Simulation summary

- triclinic C11Sc9Ta2Ti2 in P-1, No. 2, (-122) surface plane: r2SCAN meta-GGA work function 3.92 eV
- monoclinic Mn2Se6Ta in C2/m, No. 12, (20-1) surface plane: r²SCAN+rVV10 work function 5.18 eV
- Ba5Au6 in Cmmm, (111) surface: r2SCAN meta-GGA work function 2.41 eV
- Ta3Co2Pd2 in I4/mmm, (110) surface: r2SCAN meta-GGA work function 4.57 eV
- KSc2Os in P4/nmm, (001) surface: r2SCAN meta-GGA work function 2.01 eV
- ThCr2Si2-type Co2Si2Sr in I4/mmm, No. 139, (103) surface plane, NM calculation: DFT (PBEsol) work function 3.58 eV
- orthorhombic AuCs2H2 in Cmce, No. 64, (310) surface plane: r²SCAN+rVV10 work function 1.84 eV
- NiAs-type PtSn in P63/mmc, No. 194, (21-30) surface plane: DFT (PBEsol) work function 4.62 eV
- rhombohedral MgN2Ta in R-3m, No. 166, (10-17) surface plane: r2SCAN meta-GGA work function 3.20 eV
- hexagonal B3W in P63/mmc, No. 194, (11-24) surface plane: r2SCAN meta-GGA work function 4.86 eV
- HfZn in Cmcm, (112) surface: DFT (PBEsol) work function 4.10 eV
- monoclinic C3TiV5 in C2/m, No. 12, (001) surface plane: r²SCAN+rVV10 work function 4.70 eV
- orthorhombic B4Nb3Rh2 in Immm, No. 71, (010) surface plane: r2SCAN meta-GGA work function 4.52 eV
- rhombohedral NZr3 in R-3c, No. 167, (11-26) surface plane: r2SCAN meta-GGA work function 3.15 eV
- tetragonal Ge2Rh2Yb in P4/nmm, No. 129, (100) surface plane: DFT (PBEsol) work function 4.14 eV
- cubic GaGd3O in Pm-3m, No. 221, (111) surface plane: r2SCAN meta-GGA work function 3.51 eV
- Pd2Sn3 in P63/mmc, (20-21) surface: r2SCAN meta-GGA work function 4.44 eV
- HfTa3 in Fm-3m, (110) surface: r²SCAN+rVV10 work function 4.71 eV
- hexagonal AsCTh2 in P63/mmc, No. 194, (10-13) surface plane: r²SCAN+rVV10 work function 3.23 eV
- orthorhombic CoH3Zr in Cmcm, No. 63, (010) surface plane: r2SCAN meta-GGA work function 3.18 eV
- tetragonal Cr2NbO6 in P42/mnm, No. 136, (100) surface plane: r2SCAN meta-GGA work function 6.44 eV
- orthorhombic B4Co2V in Immm, No. 71, (121) surface plane, NM calculation: r2SCAN meta-GGA work function 5.04 eV
- trigonal C6CsNb9Se6 in P-31m, No. 162, (0001) surface plane: r2SCAN meta-GGA work function 1.22 eV
- trigonal C2SbTi3 in P-3m1, No. 164, (0001) surface plane: r2SCAN meta-GGA work function 5.23 eV